{"formula": "gaseous Ga(acac)⁻", "case": "doublet, anion of: (acetylacetonato)gallium", "xc": "ωB97X-D3(BJ)", "Hirshfeld charge on Ga [e]": 0.02, "Hirshfeld fragment charge q(acac) [e]": -1.02, "integrated spin density on the Ga atom (Hirshfeld partitioning)": 0.01, "Hirshfeld spin population on the acetylacetonato ligand": 0.98}
{"formula": "gaseous GaO2⁺", "case": "triplet, cation of: gallium dioxide", "xc": "ωB97X-D3(BJ)", "remark": "a ground state's spin is unsure", "Hirshfeld charge on Ga [e]": 1.13, "Hirshfeld charge on each O atom [e]": -0.07, "integrated spin density on the Ga atom (Hirshfeld partitioning)": 0.09, "spin population (Hirshfeld) of each oxygen atom": 0.95}
{"formula": "gaseous GaH2(SMe)", "case": "name: dihydrido(methanethiolato)gallium", "xc": "ωB97X-D3(BJ)", "Hirshfeld charge on Ga [e]": 0.38, "Hirshfeld atomic charge of each terminal H bound to the Ga centre [e]": -0.12, "Hirshfeld charge on the methanethiolato ligand [e]": -0.14}
{"formula": "gaseous GaCl", "case": "name: gallium monochloride", "xc": "ωB97X-D3(BJ)", "Hirshfeld charge on Ga [e]": 0.30, "Hirshfeld charge on Cl [e]": -0.30}
{"formula": "gaseous GaBr3(CO)", "case": "name: tribromo(carbonyl)gallium", "xc": "ωB97X-D3(BJ)", "Hirshfeld charge on Ga [e]": 0.36, "Hirshfeld charge on each Br atom [e]": -0.18, "charge on the carbonyl ligand from Hirshfeld population analysis [e]": 0.17}
{"formula": "gaseous Ga(iPr)2", "case": "name: diisopropylgallium", "xc": "ωB97X-D3(BJ)", "Hirshfeld charge on Ga [e]": 0.29, "Hirshfeld charge on each isopropyl ligand [e]": -0.15, "integrated spin density on the Ga atom (Hirshfeld partitioning)": 0.69, "Hirshfeld spin population on each isopropyl ligand": 0.15}
{"formula": "gaseous GaH(OH2)", "case": "name: aquahydridogallium", "xc": "ωB97X-D3(BJ)", "Hirshfeld charge on Ga [e]": 0.07, "Hirshfeld atomic charge of the terminal H on the Ga centre [e]": -0.22, "Hirshfeld charge on the aqua ligand [e]": 0.15}
{"formula": "gaseous GaOF", "case": "name: fluorooxogallium", "xc": "ωB97X-D3(BJ)", "Hirshfeld charge on Ga [e]": 0.75, "Hirshfeld charge on O [e]": -0.49, "Hirshfeld charge on F [e]": -0.26}
{"formula": "gaseous GaCl(OEt)", "case": "name: chloro(ethoxo)gallium", "xc": "ωB97X-D3(BJ)", "Hirshfeld charge on Ga [e]": 0.44, "Hirshfeld charge on Cl [e]": -0.23, "Hirshfeld fragment charge of the ethoxido ligand [e]": -0.21, "integrated spin density on the Ga atom (Hirshfeld partitioning)": 0.68, "integrated spin density on the Cl atom (Hirshfeld partitioning)": 0.14, "Hirshfeld spin population ρ_s(OEt)": 0.17}
{"formula": "gaseous GaBr3(py)⁺", "case": "doublet, cation of: tribromo(pyridine)gallium", "xc": "ωB97X-D3(BJ)", "Hirshfeld charge on Ga [e]": 0.43, "Hirshfeld q_min(Br) [e]": -0.08, "highest net charge on an individual bromine atom from Hirshfeld population analysis [e]": 0.08, "Hirshfeld charge on the pyridine ligand [e]": 0.49, "integrated spin density on the Ga atom (Hirshfeld partitioning)": 0.01, "minimum Hirshfeld spin population on any Br atom": 0.00}
{"formula": "gaseous GaHF2", "case": "name: difluorohydridogallium", "xc": "ωB97X-D3(BJ)", "Hirshfeld charge on Ga [e]": 0.68, "Hirshfeld charge on H [e]": -0.07, "Hirshfeld charge on each F atom [e]": -0.30}
{"formula": "gaseous GaCl3(OH2)⁺", "case": "doublet, cation of: aquatrichlorogallium", "xc": "ωB97X-D3(BJ)", "Hirshfeld charge on Ga [e]": 0.56, "Hirshfeld q_min(Cl) [e]": -0.08, "highest net charge on an individual chlorine atom from Hirshfeld population analysis [e]": 0.08, "Hirshfeld charge on the aqua ligand [e]": 0.37, "integrated spin density on the Ga atom (Hirshfeld partitioning)": 0.01, "minimum Hirshfeld spin population on any Cl atom": 0.00}
{"formula": "gaseous GaH2(OH)⁺", "case": "doublet, cation of: dihydrido(hydroxo)gallium", "xc": "ωB97X-D3(BJ)", "Hirshfeld charge on Ga [e]": 0.75, "Hirshfeld atomic charge of each terminal H bound to the Ga centre [e]": -0.02, "sum of Hirshfeld atomic charges over the OH ligand [e]": 0.29, "integrated spin density on the Ga atom (Hirshfeld partitioning)": 0.02, "Hirshfeld atomic spin population of each lone hydrogen atom on the central gallium": 0.03, "Hirshfeld spin density on the hydroxide ligand": 0.92}
{"formula": "gaseous GaMe(NEt2)", "case": "name: (diethylamido)(methyl)gallium", "xc": "ωB97X-D3(BJ)", "Hirshfeld charge on Ga [e]": 0.31, "Hirshfeld charge on the CH₃ ligand [e]": -0.14, "sum of Hirshfeld atomic charges over the diethylamido ligand [e]": -0.17, "integrated spin density on the Ga atom (Hirshfeld partitioning)": 0.72, "CH3 spin population (Hirshfeld)": 0.16, "Hirshfeld spin population ρ_s(NEt₂)": 0.12}
{"formula": "gaseous GaCl(NEt2)⁻", "case": "singlet, anion of: chloro(diethylamido)gallium", "xc": "ωB97X-D3(BJ)", "Hirshfeld charge on Ga [e]": -0.07, "Hirshfeld charge on Cl [e]": -0.46, "sum of Hirshfeld atomic charges over the diethylamido ligand [e]": -0.47}
{"formula": "gaseous GaMe2(OMe)", "case": "name: methoxodimethylgallium", "xc": "ωB97X-D3(BJ)", "Hirshfeld charge on Ga [e]": 0.56, "stockholder (Hirshfeld) charge on each methyl ligand [e]": -0.14, "q_Hirshfeld(OMe) [e]": -0.28}
{"formula": "gaseous GaMe(tBu)⁺", "case": "singlet, cation of: (tert-butyl)(methyl)gallium", "xc": "ωB97X-D3(BJ)", "Hirshfeld charge on Ga [e]": 0.79, "Hirshfeld charge on the CH₃ ligand [e]": 0.04, "Hirshfeld partial charge of the t-Bu group [e]": 0.16}
{"formula": "gaseous GaMe3(PH3)⁺", "case": "doublet, cation of: trimethyl(phosphine)gallium", "xc": "ωB97X-D3(BJ)", "Hirshfeld charge on Ga [e]": 0.48, "least positive q_Hirshfeld on one Me ligand [e]": -0.06, "most positive methyl ligand charge (Hirshfeld) [e]": 0.23, "Hirshfeld partial charge on the phosphine ligand [e]": 0.41, "integrated spin density on the Ga atom (Hirshfeld partitioning)": 0.13, "lowest Hirshfeld ligand spin population ρ_s(CH3)": 0.05}
{"formula": "gaseous GaH2Ph⁻", "case": "doublet, anion of: dihydrido(phenyl)gallium", "xc": "ωB97X-D3(BJ)", "Hirshfeld charge on Ga [e]": -0.10, "Hirshfeld atomic charge of each terminal H bound to the Ga centre [e]": -0.21, "Hirshfeld charge on the phenyl ligand [e]": -0.48, "integrated spin density on the Ga atom (Hirshfeld partitioning)": 0.76, "Hirshfeld atomic spin population of each lone hydrogen atom on the central gallium": 0.04, "Hirshfeld spin population on the phenyl ligand": 0.15}
{"formula": "gaseous GaMe3⁺", "case": "doublet, cation of: trimethylgallium (TMGa)", "xc": "ωB97X-D3(BJ)", "Hirshfeld charge on Ga [e]": 0.70, "least positive q_Hirshfeld on one Me ligand [e]": 0.02, "most positive methyl ligand charge (Hirshfeld) [e]": 0.26, "integrated spin density on the Ga atom (Hirshfeld partitioning)": 0.15, "lowest Hirshfeld ligand spin population ρ_s(CH3)": 0.06, "max. Hirshfeld spin population per Me ligand": 0.74}
{"formula": "gaseous GaHI2⁻", "case": "doublet, anion of: hydridodiiodogallium", "xc": "ωB97X-D3(BJ)", "Hirshfeld charge on Ga [e]": -0.02, "Hirshfeld charge on H [e]": -0.18, "Hirshfeld charge on each I atom [e]": -0.40, "integrated spin density on the Ga atom (Hirshfeld partitioning)": 0.67, "integrated spin density on the H atom (Hirshfeld partitioning)": 0.10, "spin population (Hirshfeld) of each iodine atom": 0.12}
{"formula": "gaseous GaH2F", "case": "name: fluorodihydridogallium", "xc": "ωB97X-D3(BJ)", "Hirshfeld charge on Ga [e]": 0.54, "Hirshfeld charge on each H atom [e]": -0.10, "Hirshfeld charge on F [e]": -0.33}